{"compound": "dicalcium ferrite (Ca2Fe2O5)", "space_group": "Pbam", "method": "r2SCAN+U", "net magnetic moment [μB/atom]": 0.00}